Calculations on A15 IrTi$_{3}$ in Pm-3n with DFT (PBE) yield a density of states within about 0.4 eV of the Fermi energy of 1.268 states/eV per atom.